First-principles data

Hf(NMe2)4 adsorbed on bare Pd(111), coverage 0.95 per nm², intact by r2SCAN+rVV10 -> shortest bond from adsorbate Hf to surface Pd 2.74 Å, shortest bond from adsorbate N to surface Pd 2.09 Å, largest change in Hf-N bond length on adsorption 0.289 Å, largest change in C-N bond length on adsorption 0.020 Å